Computed values

A surface Si atom (bonded to 4 Ni and Si, and to Al of the adsorbate; 0.1 Å above the adsorbate-free surface's top heavy atom; one of 2 alike) beside reacted AlMeCl2 (split into AlCl2 (on Ni and Si) and CH3 (on Si)) on clean NiSi(010) (Pnma setting, b the shortest axis) (θ = 0.89 nm⁻²) was studied in r2SCAN+rVV10 (remark: the thin slab distorts; the surface is metastable, as it has a lower form; other products may be lower), where its distance from Si to its nearest bonded Ni neighbour equals 2.33 Å, its Si-Ni bond length (max) equals 2.47 Å, its silicon–silicon bond length equals 2.44 Å and its Si(surface)-Al(adsorbate) bond distance equals 2.45 Å.